Computed values

W monomer on a monolayer of Ir strained pseudomorphically to Cu(111) | r2SCAN+rVV10 (remark: not checked against measurements; the search for paths was incomplete; the adatom is metastable, as it's lower once it enters or rearranges the surface; a saddle lies slightly off the traced path; the adatom is partly embedded, or the surface buckles under it; the added element's arrangement is assumed) | activation energy for adatom hopping along the easiest direction 0.469 eV | surface exchange barrier 0.636 eV
single In adatom on clean Ge(100)-p(2×2) with buckled dimers | rev-vdW-DF2 (remark: the same calculation in r2SCAN+rVV10 missed its lab check on barriers; the search for paths was incomplete) | activation energy for adatom hopping along the easiest direction 0.255 eV | hopping barrier in the direction with the second-lowest diffusion barrier 0.344 eV
Sn/Pd(111) (single adatom) | r2SCAN+rVV10 (remark: this method missed its lab check on barriers; the slab's magnetism may be an artefact) | activation energy for adatom hopping along the easiest direction 0.140 eV
Cl/Hf(0001) (single adatom) | r2SCAN+rVV10 (remark: this method missed its lab check on barriers; the program warned about an electronic state; the slab's magnetism may be an artefact) | activation energy for adatom hopping along the easiest direction 0.295 eV
isolated Zr adatom on siloxane-terminated α-quartz SiO2(0001) | HSE06//r2SCAN+rVV10 (remark: the same calculation in r2SCAN+rVV10 missed its lab check on barriers) | activation energy for adatom hopping along the easiest direction 0.016 eV | hopping barrier in the direction with the second-lowest diffusion barrier 0.043 eV
Cr adatom (single, isolated) on monolayer h-BN | PBEsol (remark: the same calculation in r2SCAN+rVV10 missed its lab check on barriers; the search for paths was incomplete; a saddle lies slightly off the traced path) | activation energy for adatom hopping along the easiest direction 0.029 eV
Al/Os(0001) (single adatom) | r2SCAN+rVV10 (remark: this method missed its lab check on barriers) | activation energy for adatom hopping along the easiest direction 0.278 eV
Pd/Mg(0001) (single adatom) | PBEsol (remark: the same calculation in r2SCAN+rVV10 missed its lab check on barriers) | activation energy for adatom hopping along the easiest direction 0.112 eV